DFT results

Cu2Mg(PO4)2 [P1, #1]
functional: r2SCAN+U
highest vibration at Γ, without the longitudinal shift: 1131 cm⁻¹
share of the strongest infrared line in the strength of all: 16 %
strength of the strongest infrared line: 1408 km/mol per formula unit
strength per volume of all the infrared lines: 60.76 km/mol per Å³
frequency of the strongest infrared line: 987 cm⁻¹

VS2I2 [P-1, #2]
functional: r2SCAN+rVV10
energy of formation: -0.60 eV per atom